DFT results

| compound | case | theory | remark | result |
|---|---|---|---|---|
| amorphous InGaZnO₄ | O atom (bonded to 2 In and 1 Zn; 2.73 Å from the defect) at an O vacancy holding one H (charge -1; as H on metal; the missing O was bonded to 1 Ga and 3 Zn; nearest metals Zn at 1.6 Å, Zn at 1.8 Å, Ga at 1.9 Å, Zn at 2.0 Å and In at 3.4 Å) | LAK on r2SCAN geometries | such values missed their lab check; a learned potential made the glass; metals trap two of the electrons, and in HSE06 such forms are almost never as stable as charge +1 | ¹⁷O quadrupolar coupling constant C_Q 4.80 MHz |
| amorphous oxide of In and Zn in the atomic ratio 2:1 | O atom (bonded to 2 In and 1 Zn; 2.98 Å from the defect) at an O vacancy holding one H (charge -1; as H on metal; the missing O was bonded to 4 In; nearest metals In at 1.7 Å, In at 2.4 Å, In at 2.5 Å, In at 2.5 Å and Zn at 2.8 Å) | r2SCAN | such values missed their lab check; a learned potential made the glass; it may ionize in a larger cell; metals trap two of the electrons, and in HSE06 such forms are almost never as stable as charge +1; includes a lasting rearrangement of the glass | ¹⁷O quadrupolar coupling constant C_Q 4.76 MHz; EFG asymmetry parameter η 0.81 |
| amorphous In-Ga oxide (In:Ga = 1:5) | O atom (bonded to 3 Ga; 3.36 Å from the defect) at interstitial H (charge -1; as a hydroxyl; nearest metals Ga at 2.4 Å, Ga at 2.5 Å, In at 2.6 Å, Ga at 3.0 Å and Ga at 3.1 Å) | r2SCAN | such values missed their lab check; a learned potential made the glass; metals trap two of the electrons, and in HSE06 such forms are almost never as stable as charge +1 | ¹⁷O quadrupolar coupling constant C_Q 4.77 MHz; EFG asymmetry parameter η 0.70 |
| amorphous oxide of In and Zn in the atomic ratio 1:5 | O atom (bonded to 2 In and 2 Zn; 2.79 Å from the defect) at an O vacancy holding two H (charge +2; as one H on metal and a hydroxyl; the missing O was bonded to 2 In and 2 Zn; nearest metals Zn at 1.8 Å, In at 2.4 Å, In at 2.4 Å, Zn at 2.8 Å and Zn at 3.6 Å) | r2SCAN | such values missed their lab check; a learned potential made the glass | ¹⁷O quadrupolar coupling constant C_Q -3.28 MHz; EFG asymmetry parameter η 0.24 |
| amorphous In-Zn oxide (In:Zn = 1:2) | O atom (bonded to 3 In and 1 Zn at 1.99 to 2.43 Å), defect-free, quenched sample 7 | r2SCAN | such values missed their lab check; a learned potential made the glass | ¹⁷O quadrupolar coupling constant C_Q 3.06 MHz; EFG asymmetry parameter η 0.53 |
| amorphous InGaZnO_x (In/Ga/Zn molar ratio 1/1/2) | O atom (bonded to 2 Ga and 1 Zn; 3.81 Å from the defect) at an O vacancy holding one H (charge +1; as H on metal; the missing O was bonded to 1 In and 2 Zn; nearest metals Zn at 1.9 Å, Zn at 1.9 Å, In at 2.8 Å, Ga at 3.2 Å and Ga at 3.4 Å) | r2SCAN | such values missed their lab check; a learned potential made the glass | ¹⁷O quadrupolar coupling constant C_Q 5.55 MHz; EFG asymmetry parameter η 0.78 |
| amorphous oxide of In and Zn in the atomic ratio 5:1 | O atom (bonded to 4 In at 2.12 to 2.38 Å) (the lower in coupling of 2 such), melt-quench model no. 7, without defects | r2SCAN | such values missed their lab check; a learned potential made the glass | ¹⁷O quadrupolar coupling constant C_Q -2.58 MHz; EFG asymmetry parameter η 0.88 |
| amorphous oxide of In and Ga in the atomic ratio 2:1 | O atom (bonded to 3 In and 1 Ga; 2.59 Å from the defect) (the lower in coupling of 2 such) at an O vacancy holding two H (charge 0; as two H on metals; the missing O was bonded to 1 In and 2 Ga; nearest metals Ga at 1.9 Å, Ga at 2.0 Å, In at 2.5 Å, In at 3.1 Å and In at 3.3 Å) | HSE06 on r2SCAN geometries | such values missed their lab check; a learned potential made the glass | ¹⁷O quadrupolar coupling constant C_Q -3.18 MHz |
| amorphous oxide of Ga and Zn in the atomic ratio 2:1 | O atom (bonded to 3 Ga and 1 Zn at 1.94 to 2.09 Å), melt-quench model no. 6, without defects | r2SCAN | such values missed their lab check; a learned potential made the glass; the sign means little, as η is near 1 | ¹⁷O quadrupolar coupling constant C_Q 2.89 MHz; EFG asymmetry parameter η 1 |
| amorphous oxide of In and Ga in the atomic ratio 1:2 | O atom (bonded to 3 Ga; 3.56 Å from the defect) at interstitial H (charge -1; as H on metal; nearest metals In at 1.9 Å, In at 2.0 Å, Ga at 3.2 Å, Ga at 3.2 Å and In at 3.5 Å) | HSE06 on r2SCAN geometries | such values missed their lab check; a learned potential made the glass; usually not the lowest form at this charge; includes a lasting rearrangement of the glass | ¹⁷O quadrupolar coupling constant C_Q 5.18 MHz |
| amorphous Ga-Zn oxide (Ga:Zn = 1:5) | O atom (bonded to 4 Zn; 2.78 Å from the defect) at interstitial H (charge +1; as a hydroxyl; nearest metals Zn at 2.3 Å, Zn at 2.5 Å, Zn at 2.5 Å, Zn at 2.6 Å and Zn at 2.7 Å) | r2SCAN | such values missed their lab check; a learned potential made the glass | ¹⁷O quadrupolar coupling constant C_Q 2.59 MHz; EFG asymmetry parameter η 0.84 |
| amorphous InGaZnO_x (In/Ga/Zn molar ratio 3/2/1) | O atom (bonded to 1 In and 1 Ga; to 2 In and 1 Ga without the defect; 1.60 Å from the defect) at interstitial H (charge -1; as a hydroxyl; nearest metals Ga at 2.3 Å, Ga at 2.5 Å, In at 2.6 Å, In at 3.1 Å and In at 3.2 Å) | HSE06 on r2SCAN geometries | such values missed their lab check; a learned potential made the glass; metals trap two of the electrons, and in HSE06 such forms are almost never as stable as charge +1; includes a lasting rearrangement of the glass | ¹⁷O quadrupolar coupling constant C_Q 4.64 MHz |
| amorphous In-Ga oxide (In:Ga = 3:1) | O atom (bonded to 4 In; 2.45 Å from the defect) at interstitial H (charge -1; as H on metal; nearest metals In at 1.8 Å, In at 2.1 Å, In at 2.3 Å, In at 2.8 Å and In at 3.5 Å) | HSE06 on r2SCAN geometries | such values missed their lab check; a learned potential made the glass; usually not the lowest form at this charge; the sign means little, as η is near 1 | ¹⁷O quadrupolar coupling constant C_Q 1.60 MHz |
| amorphous InGaZnO_x (In/Ga/Zn molar ratio 1/2/1) | O atom (bonded to 2 Ga and 1 Zn; 2.94 Å from the defect) at an O vacancy (charge +2; the missing O was bonded to 2 In, 1 Ga and 1 Zn; nearest metals In at 2.3 Å, In at 2.5 Å, Ga at 2.5 Å, Zn at 2.5 Å and In at 3.3 Å) | HSE06 on r2SCAN geometries | such values missed their lab check; a learned potential made the glass | ¹⁷O quadrupolar coupling constant C_Q 6.50 MHz |
| amorphous In-Ga-Zn oxide (In:Ga:Zn = 2:3:1) | O atom (bonded to 2 In, 1 Ga and 1 Zn; to 1 In, 1 Ga and 1 Zn without the defect; 3.74 Å from the defect) at interstitial H (charge -1; as a hydroxyl; nearest metals Zn at 2.4 Å, In at 2.5 Å, In at 2.5 Å, Ga at 2.7 Å and Ga at 2.7 Å) | LAK on r2SCAN geometries | such values missed their lab check; a learned potential made the glass; metals trap two of the electrons, and in HSE06 such forms are almost never as stable as charge +1 | ¹⁷O quadrupolar coupling constant C_Q -3.97 MHz |
| amorphous In-Ga-Zn oxide (In:Ga:Zn = 3:1:1) | O atom (bonded to 3 In and 1 Ga at 2.01 to 2.19 Å), defect-free, quenched sample 5 | r2SCAN | such values missed their lab check; a learned potential made the glass | ¹⁷O quadrupolar coupling constant C_Q -1.17 MHz; EFG asymmetry parameter η 0.20 |
| amorphous InGaZnO_x (In/Ga/Zn molar ratio 1/3/6) | O atom (bonded to 3 Ga; 3.15 Å from the defect) at an O vacancy (charge 0; the missing O was bonded to 1 Ga and 3 Zn; nearest metals Ga at 1.6 Å, Zn at 1.6 Å, Zn at 2.1 Å, Zn at 2.4 Å and Ga at 3.4 Å) | r2SCAN | such values missed their lab check; a learned potential made the glass | ¹⁷O quadrupolar coupling constant C_Q 4.44 MHz; EFG asymmetry parameter η 0.56 |
| amorphous InGaZnO_x (In/Ga/Zn molar ratio 2/1/2) | O atom (bonded to 2 In, 1 Ga and 1 Zn; 3.31 Å from the defect) at an O vacancy (charge +2; the missing O was bonded to 2 In, 1 Ga and 1 Zn; nearest metals Ga at 1.6 Å, Zn at 2.1 Å, In at 2.6 Å, In at 2.8 Å and Zn at 3.4 Å) | LAK on r2SCAN geometries | such values missed their lab check; a learned potential made the glass | ¹⁷O quadrupolar coupling constant C_Q -3.29 MHz |
| amorphous oxide of Ga and Zn in the atomic ratio 1:1 | O atom (bonded to 4 Zn; 3.66 Å from the defect) at interstitial H (charge -1; as H on metal; nearest metals Ga at 1.6 Å, Zn at 2.2 Å, Ga at 2.5 Å, Zn at 2.9 Å and Zn at 3.0 Å) | r2SCAN | such values missed their lab check; a learned potential made the glass; usually not the lowest form at this charge | ¹⁷O quadrupolar coupling constant C_Q 2.85 MHz; EFG asymmetry parameter η 0.69 |
| amorphous oxide of In and Zn in the atomic ratio 1:3 | O atom (bonded to 4 Zn at 1.88 to 1.99 Å) (the higher in coupling of 2 such), melt-quench model no. 6, without defects | HSE06 on r2SCAN geometries | such values missed their lab check; a learned potential made the glass; the sign means little, as η is near 1 | ¹⁷O quadrupolar coupling constant C_Q 2.00 MHz |
| amorphous InGaZnO_x (In/Ga/Zn molar ratio 4/1/1) | O atom (bonded to 3 In and 1 Ga; 2.73 Å from the defect) at an O vacancy holding two H (charge 0; as two H on metals; the missing O was bonded to 4 In; nearest metals In at 2.1 Å, In at 2.2 Å, In at 2.3 Å, In at 2.4 Å and Ga at 3.2 Å) | LAK on r2SCAN geometries | such values missed their lab check; a learned potential made the glass; the sign means little, as η is near 1 | ¹⁷O quadrupolar coupling constant C_Q -3.04 MHz |
| amorphous In₂O₃ | O atom (bonded to 4 In; 3.43 Å from the defect) at an O vacancy with one H 3.8 Å away (charge -1; as H on metal; the missing O was bonded to 3 In; the metals nearest to the vacant site are In at 1.8 Å, In at 1.9 Å, In at 2.2 Å, In at 3.5 Å and In at 3.5 Å) | HSE06 on r2SCAN geometries | such values missed their lab check; a learned potential made the glass; it may ionize in a larger cell; metals trap two of the electrons, and in HSE06 such forms are almost never as stable as charge +1 | ¹⁷O quadrupolar coupling constant C_Q 2.07 MHz |
| amorphous InGaZnO_x (In/Ga/Zn molar ratio 1/4/1) | O atom (bonded to 1 In and 2 Ga; 2.50 Å from the defect) at interstitial H (charge -1; as H on metal; nearest metals Ga at 1.8 Å, In at 1.9 Å, Ga at 2.8 Å, Ga at 3.0 Å and Zn at 3.2 Å) | LAK on r2SCAN geometries | such values missed their lab check; a learned potential made the glass; usually not the lowest form at this charge | ¹⁷O quadrupolar coupling constant C_Q 5.06 MHz |
| amorphous InGaZnO_x (In/Ga/Zn molar ratio 5/1/6) | O atom (bonded to 3 In and 1 Zn at 2.01 to 2.36 Å), melt-quench model no. 7, without defects | r2SCAN | such values missed their lab check; a learned potential made the glass | ¹⁷O quadrupolar coupling constant C_Q -1.63 MHz; EFG asymmetry parameter η 0.24 |